With ωB97M-V//ωB97X-D3(BJ), we obtain for gaseous Ru(O2CH) (name: (formato)ruthenium) a Ru 5s share of the extra electron's orbital in the relaxed anion of 77 %, a O 2p share of the extra electron's orbital in the relaxed anion of 5 %, a share of the extra electron's orbital in the relaxed anion that lies outside the free atoms' occupied shells of 14 % and a root-mean-square radius of the extra electron's orbital in the relaxed anion of 2.3 Å.
With ωB97M-V//ωB97X-D3(BJ), we obtain for gaseous Ru(chd) (name: (1,3-cyclohexadiene)ruthenium) a Ru 5s share of the extra electron's orbital in the relaxed anion of 67 %, a Ru 4d share of the extra electron's orbital in the relaxed anion of 6 %, a share of the extra electron's orbital in the relaxed anion that lies outside the free atoms' occupied shells of 20 % and a root-mean-square radius of the extra electron's orbital in the relaxed anion of 2.9 Å.
With ωB97M-V//ωB97X-D3(BJ), we obtain for gaseous Ru(CO)(NH3) (name: ammine(carbonyl)ruthenium) a Ru 5s share of the extra electron's orbital in the relaxed anion of 61 %, a Ru 4d share of the extra electron's orbital in the relaxed anion of 27 %, a share of the extra electron's orbital in the relaxed anion that lies outside the free atoms' occupied shells of 6 % and a root-mean-square radius of the extra electron's orbital in the relaxed anion of 2.6 Å.
Calculations on gaseous Ru(EtCp) (name: (ethylcyclopentadienyl)ruthenium) with ωB97M-V//ωB97X-D3(BJ) (remark: a ground state's spin is unsure) yield a Ru 5s share of the extra electron's orbital in the relaxed anion of 78 %, a share of the extra electron's orbital in the relaxed anion that lies outside the free atoms' occupied shells of 16 % and a root-mean-square radius of the extra electron's orbital in the relaxed anion of 2.8 Å.
Calculations on gaseous RuF(OH) (name: fluoro(hydroxo)ruthenium) with ωB97M-V//ωB97X-D3(BJ) yield a Ru 5s share of the extra electron's orbital in the relaxed anion of 53 %, a Ru 4d share of the extra electron's orbital in the relaxed anion of 41 % and a root-mean-square radius of the extra electron's orbital in the relaxed anion of 1.8 Å.